Simulation summary

a-SiO2 slab with 4.1 surface OH per nm², reaction O-H* + HfCpCl3 → O-Hf(C5H5)Cl2* + HCl (HfCpCl3 = trichloro(cyclopentadienyl)hafnium) at a full inhibitor layer of (dimethylamino)trimethylsilane (bound by SiMe3(NMe2) + H* → SiC3H9* + C2H7N; 2.8 per nm²), in-plane cell area 1.45 nm², pressure of the gas 10 Pa / transition-state theory on r²SCAN+rVV10 (remark: not checked against measurements; one patch of a glass that a learned potential made; the slab has a lower form; with estimated vibrations) / log10 of the net rate per site in s⁻¹, ignoring competing reactions (150 °C) -20.8 / log10 of the net rate per site in s⁻¹, ignoring competing reactions (250 °C) -17.4 / log10 of the net rate per site in s⁻¹, ignoring competing reactions (350 °C) -15.0
amorphous Si3N4 with surface densities of 4.3 NH2 and 4.3 NH per nm², reaction CHO2* + H* → HCOOH at a full inhibitor layer of HCOOH (bound by HCOOH + NH2* → CHO2* + NH3; 4.3 per nm²), A = 1.16 nm² per cell / transition-state theory on HSE06-D3(BJ)//r²SCAN+rVV10 (remark: r2SCAN+rVV10 missed its lab check on layers' densities and losses; its edge-sharing tetrahedra may be unusually reactive; no saddle was found; one patch of a glass that a learned potential made; the loss may only thin the layer; the slab has a lower form; with estimated vibrations) / log10 of the net rate per site in s⁻¹, ignoring competing reactions (150 °C) -38.9 / log10 of the net rate per site in s⁻¹, ignoring competing reactions (250 °C) -28.3 / log10 of the net rate per site in s⁻¹, ignoring competing reactions (350 °C) -21.1 / log10 of the net rate per site in s⁻¹, ignoring competing reactions (450 °C) -15.9
bare TiN(100), reaction [C2H5S]* + MoO2Cl2 → Cl* + [C2H5S]MoO2Cl at a full inhibitor layer of ethanethiol (bound by EtSH → C2H5S* + ½ H2; 5.0 per nm²), 1.78 nm² cell, gas at 10 Pa / transition-state theory on optB88-vdW//r²SCAN+rVV10 (remark: not checked against measurements; an upper limit; other bonds change too; with estimated vibrations) / log10 of the net rate per site in s⁻¹, ignoring competing reactions (250 °C) 4.1 / log10 of the net rate per site in s⁻¹, ignoring competing reactions (400 °C) 4.1 / log10 of the net rate per site in s⁻¹, ignoring competing reactions (550 °C) 4.1
a-Al2O3 slab with 7.2 surface OH per nm², reaction O-H* + HfCp2Me2 → O-Hf(C5H5)2Me* + CH4 (HfCp2Me2 = bis(cyclopentadienyl)dimethylhafnium), in-plane cell area 1.11 nm², pressure of the gas 10 Pa / transition-state theory on rev-vdW-DF2//r²SCAN+rVV10 (remark: this method missed its lab check on sticking probabilities; includes a surface proton's move; one patch of a glass that a learned potential made; the slab has a lower form) / log10 of the net rate per site in s⁻¹, ignoring competing reactions (150 °C) 3.8 / log10 of the net rate per site in s⁻¹, ignoring competing reactions (250 °C) 2.8 / log10 of the net rate per site in s⁻¹, ignoring competing reactions (350 °C) 1.9 / log10 of the net rate per site in s⁻¹, ignoring competing reactions (450 °C) 1.3
bare (0001) face of ruthenium, reaction Hf(NMe2)4 → C8H23HfN4* + H* (by C-H scission; Hf(NMe2)4 = tetrakis(dimethylamido)hafnium) at a full inhibitor layer of diethyl sulfide (bound by Et2S → C2H5S* + C2H5*; 2.5 per nm²), in-plane cell area 1.57 nm², pressure of the gas 10 Pa / transition-state theory on rev-vdW-DF2//r²SCAN+rVV10 (remark: not checked against measurements; assumes that the H is carried off; the inhibitors move aside, over an unknown barrier; with estimated vibrations) / log10 of the net rate per site in s⁻¹, ignoring competing reactions (150 °C) -11.5 / log10 of the net rate per site in s⁻¹, ignoring competing reactions (250 °C) -10.6 / log10 of the net rate per site in s⁻¹, ignoring competing reactions (350 °C) -9.9
bare Mo(110), reaction TaCl5 → TaCl4* + Cl* at a full inhibitor layer of aniline (bound by aniline → C6H6N* + ½ H2; 2.6 per nm²), less one molecule per cell,, 1.54 nm² cell, gas at 10 Pa / transition-state theory on r²SCAN+rVV10 (remark: not checked against measurements; the product can fall back, so it assumes a further step that takes 1 s; with estimated vibrations) / log10 of the net rate per site in s⁻¹, ignoring competing reactions (250 °C) -4.1 / log10 of the net rate per site in s⁻¹, ignoring competing reactions (400 °C) -3.2 / log10 of the net rate per site in s⁻¹, ignoring competing reactions (550 °C) -2.6
amorphous HfO2 with 6.7 OH per nm², reaction O-H* + TiCl4 → O-TiCl3* + HCl, 1.19 nm² cell, gas at 10 Pa / transition-state theory on optB88-vdW//r²SCAN+rVV10 (remark: r2SCAN+rVV10 missed its lab check on sticking probabilities; includes a surface proton's move; one patch of a glass that a learned potential made; the adsorbed molecule has a nearly broken bond) / log10 of the net rate per site in s⁻¹, ignoring competing reactions (150 °C) 4.2 / log10 of the net rate per site in s⁻¹, ignoring competing reactions (250 °C) 4.2 / log10 of the net rate per site in s⁻¹, ignoring competing reactions (350 °C) 4.2 / log10 of the net rate per site in s⁻¹, ignoring competing reactions (450 °C) 4.2
bare (110) face of tungsten, reaction imidazole → C3H3N2* + H* (by C-H scission), in-plane cell area 1.13 nm², pressure of the gas 10 Pa / transition-state theory on r²SCAN+rVV10 (remark: this method missed its lab check on sticking probabilities; a lower path may exist; assumes that the H is carried off) / log10 of the net rate per site in s⁻¹, ignoring competing reactions (150 °C) 2.7 / log10 of the net rate per site in s⁻¹, ignoring competing reactions (250 °C) 4.3 / log10 of the net rate per site in s⁻¹, ignoring competing reactions (350 °C) 4.4 / log10 of the net rate per site in s⁻¹, ignoring competing reactions (450 °C) 4.4
Cu2O(100) with 5.6 bridging OH per nm² (a model of copper's native oxide), reaction O-H* + RuCpEt(CO)2 → O-RuEt(CO)2* + CpH (RuCpEt(CO)2 = dicarbonyl(cyclopentadienyl)(ethyl)ruthenium), 1.43 nm² cell, gas at 10 Pa / transition-state theory on optB88-vdW//r²SCAN+rVV10 (remark: r2SCAN+rVV10 missed its lab check on sticking probabilities; a higher saddle may lie on the way) / log10 of the net rate per site in s⁻¹, ignoring competing reactions (150 °C) -7.7 / log10 of the net rate per site in s⁻¹, ignoring competing reactions (250 °C) -6.6 / log10 of the net rate per site in s⁻¹, ignoring competing reactions (350 °C) -5.8 / log10 of the net rate per site in s⁻¹, ignoring competing reactions (450 °C) -5.2